Calculated properties

[PBEsol] Ga2PdPtCa in P4/nmm, no. 129, neutral vacancy on the gallium sublattice (V_Ga) (5-fold site), 30-atom host supercell: electronic DOS in a window of about ±0.4 eV centered on the Fermi energy = 0.428 states/eV per atom
[r2SCAN] Al4CoTi in Amm2, no. 38, neutral vacancy on the cobalt sublattice (V_Co), 36-atom host supercell: electronic DOS in a window of about ±0.4 eV centered on the Fermi energy = 0.528 states/eV per atom
[HSE06] Al3CuCo3Ru in P4mm, no. 99: electronic DOS in a window of about ±0.4 eV centered on the Fermi energy = 0.298 states/eV per atom, DOS spin polarization near E_F = -15.10 %, maximum local spin moment = 2.173 μ_B
[optB88-vdW] AuRu2Y5 in Fmmm, no. 69, palladium-on-gold substitution (Pd_Au), 1/4 substitution: electronic DOS in a window of about ±0.4 eV centered on the Fermi energy = 0.804 states/eV per atom
[MS-PBEl] Pd2Ti in I4/mmm, no. 139: electronic DOS in a window of about ±0.4 eV centered on the Fermi energy = 0.621 states/eV per atom
[LDA] AlYGe in I4/mmm, no. 139: electronic DOS in a window of about ±0.4 eV centered on the Fermi energy = 0.440 states/eV per atom
[r2SCAN] AlPdMg3 in Pmmn, no. 59: electronic DOS in a window of about ±0.4 eV centered on the Fermi energy = 0.349 states/eV per atom
[vdW-DF2] Sn2Cu5Sc in P4/mmm, no. 123: electronic DOS in a window of about ±0.4 eV centered on the Fermi energy = 0.332 states/eV per atom